Calculated properties

Formula	Symmetry	Case	Method	DOS within ~0.4 eV of E$_{F}$ [states/eV per atom]
Ti4GaC2S	P-6m2	Hg substituting for Ga, 1 in 4	TASK	0.332